Calculated properties

| Compound | Symmetry | Case | Theory | Remark | Computed band-gap energy [eV] | experiment |
|---|---|---|---|---|---|---|
| ScBr2I | C2/m | on the lattice of TlBr2I | HISS | - | 0.81 | - |
| Pb2CoI6 | C2/m, No. 12 | - | HISS | - | 2.89 | - |
| AuPb2I7 | P-1, No. 2 | - | hybrid DFT (HSE06) | - | 1.53 | - |
| Ga3NP2 | Imm2 | - | DFT (r2SCAN) | - | 0.69 | - |
| Ga2GeTe | I-42d | - | CAM-B3LYP | - | 3.09 | - |
| ditantalum pentoxide | Pmmn, No. 59 | under 10 GPa pressure | hybrid DFT (HSE06) | - | 3.70 | Ta2O5 (phase not stated) at ambient pressure: band gap 4.2 eV (300 K) |
| AlSc3O6 | R3 | - | DD-r²SCANH | - | 7.29 | - |
| YCoNiB2 | I-4m2 | - | hybrid DFT (HSE06) | - | 0.00 | - |
| aluminum orthoarsenate | F-43m, No. 216 | - | HISS | - | 7.32 | - |
| As4O2SeS3 | P1, No. 1 | - | HISS | - | 2.02 | - |
| Mn2Fr2BrCl5 | Amm2, No. 38 | - | DFT (r2SCAN) | not the ground state | 2.46 | - |
| HgBa2O2Cl2 | C2/m, No. 12 | - | DFT-PBEsol | - | 3.53 | - |
| CuFeS | P4/nmm, No. 129 | - | WC | - | 0.00 | - |
| MgO | R3m | - | hybrid DFT (HSE06) | - | 5.23 | MgO (rocksalt, Fm-3m): band gap 7.5 eV (approximate value) |
| sodium tetraselenoantimonate | I-42m, No. 121 | - | r²SCAN+SOC | - | 1.85 | - |
| ZnCuPdLa | R3m, No. 160 | under biaxial strain of -1.2% in the (11-20) plane | DFT (r2SCAN) | - | 0.00 | - |
| Mn3V6Ti2Hf | Immm, No. 71 | -3.6% biaxial strain in (001), no Poisson relaxation | BEEF-vdW | - | 0.00 | - |
| TiZr3O8 | P-43m, No. 215 | under biaxial strain of +0.8% in the (001) plane | hybrid DFT (HSE06) | - | 5.12 | - |
| SnGaZn4 | Pmmm, No. 47 | - | SG4 | - | 0.00 | - |
| NiCo2Si3P6 | C2, No. 5 | under biaxial strain of +2.4% in the (010) plane | hybrid DFT (HSE06) | doubtful | 0.32 | - |
| Ga3In4Sb3As4 | R3m, No. 160 | - | hybrid DFT (HSE06) | - | 0.00 | - |
| ZnTi2Si | P4/mmm, No. 123 | - | DFT (LDA) | - | 0.00 | - |
| SnCoTa | F-43m, No. 216 | in the unit cell of VCoSn | DD-RSH-CAM | - | 1.33 | - |
| fluorite-type In2Au | - | under biaxial strain of -0.5% in the (110) plane | hybrid DFT (HSE06) | - | 0.00 | unstrained In2Au (Fm-3m): band gap 0 eV (a metal, no gap) |
| TaScB4 | P6/mmm, No. 191 | - | DFT (r2SCAN) | - | 0.00 | - |
| Ba2YS3 | P-3m1 | - | DFT (LDA) | - | 0.00 | - |
| AuRhHf2 | P4/mmm, No. 123 | - | DFT (r2SCAN) | - | 0.00 | - |
| HgCd2MgTe4 | Pm, No. 6 | under 4 GPa pressure | hybrid DFT (HSE06) | - | 1.53 | - |
| CdNiBa2 | R3m, No. 160 | - | hybrid DFT (HSE06) | - | 0.00 | - |
| InGaS2 | R3m | -3% biaxial strain in the (0001) plane | PBE0 | - | 3.19 | - |
| zircon-type ZrSiO4 | - | - | hybrid DFT (HSE06) | - | 6.47 | band gap 6.5 eV (body-centred tetragonal, approximate experimental value) |
| Mo4GeSi7 | Pmm2, No. 25 | - | HISS | - | 0.00 | - |